First-principles data

## a-InGaZnO$_4$ (cooling rate 270 K/ps), O atom (bonded to 2 In and 1 Zn; to 3 In and 1 Zn without the defect; 2.72 Å from the defect) at interstitial H (charge -1; as a hydroxyl; nearest metals Zn at 2.5 Å, In at 2.5 Å, In at 2.7 Å, Zn at 2.7 Å and Zn at 2.8 Å)
DFT-r2SCAN results
remark: not checked against measurements; a learned potential made the glass; the structure isn't a minimum in HSE06; it may ionize in a larger cell; metals trap two of the electrons, and in HSE06 such forms are almost never as stable as charge +1; includes a lasting rearrangement of the glass; without the cell's charged background, about 0.2 eV higher per unit of positive charge; with the core hole its sign may differ
initial-state O 1s core-level binding energy shift relative to the O average in the defect-free film: -0.49 eV
initial-state O 1s core-level shift (CLS) from the same atom's binding energy in the pristine structure: -0.21 eV